{"compound": "3C-silicon carbide", "system": "substitutional lead on the carbon site, neutral charge state", "method": "DFT-PBEsol", "on-site force constant of Pb (in any direction) [eV/Å²]": 23.3}
{"compound": "germanium", "system": "substitutional lead, neutral charge state", "method": "DFT (r2SCAN)", "on-site force constant of Pb (in any direction) [eV/Å²]": 10.8}
{"compound": "zincblende Ge0.5Si0.5", "space_group": "#216", "system": "substitutional lead on the germanium site, ordered model, charge q = 0", "method": "hybrid DFT (HSE06)", "on-site force constant of Pb (in any direction) [eV/Å²]": 11.7}